{"formula": "hexagonal Ti3RhAl3Sn2", "sg": "P-62m", "xc": "GGA-PBEsol", "remark": "doubtful", "bulk resistivity at room temperature [micro-ohm cm]": 228.6}